First-principles data

At the HSEsol level, Al4As3Sb [R3m] (-2% uniaxial strain along [0001]) shows a calculated smallest valence-to-conduction band gap at the same k-point of 1.474 eV and an orientationally averaged effective hole mass (harmonic average) of 0.272 m0.

At the HSE12s level, La3FeGaS7 [P63] (spins ferromagnetic) shows a calculated smallest valence-to-conduction band gap at the same k-point of 3.654 eV and a largest local spin magnetic moment μ_spin of 0.000 μB.

At the SCAN0 level, arsenic monoselenide [P2_1/c, #14] ([010] axis strained uniaxially by +2%) shows a calculated smallest valence-to-conduction band gap at the same k-point of 2.998 eV.

According to HSE06 hybrid DFT, pseudobrookite-type magnesium dititanate has a calculated smallest valence-to-conduction band gap at the same k-point of 4.496 eV. As measured, it has a band gap of 3.6 eV (298 K).